When a (110)-oriented AgCu₂Pd₂Y surface (Imm2, #44) is calculated with r2SCAN, the specific surface energy is 1.55 J m-2.
We ran r2SCAN on a (101)-oriented Hf₃P₂ surface (Pnma, #62) and found that its specific surface energy is 1.95 J m-2.
When a (10-10)-oriented AuMg₃ surface (P6₃/mmc, #194) is calculated with r2SCAN, the specific surface energy is 0.94 J m-2.
We ran r2SCAN+rVV10 on the (20-1) surface of ThN2H2 (P21/m) and found that its specific surface energy is 0.62 J m-2.
When a (40-1)-oriented CoH₂O₄Rh surface (Cm, #8) (no spin) is calculated with r2SCAN+rVV10, the specific surface energy is 1.13 J m-2.
When a (001)-oriented CsRh₂S₂ surface (I4/mmm, #139) (another cut) is calculated with PBE, the specific surface energy is 0.43 J m-2.
We ran r2SCAN+rVV10 on a (001)-oriented Bi₂CsMgPt₅ surface (P4/mmm, #123) and found that its specific surface energy is 0.34 J m-2.
We ran r2SCAN+rVV10 on a (001)-oriented AsGe₂Th₂ surface (I4/mmm, #139) and found that its specific surface energy is 0.95 J m-2.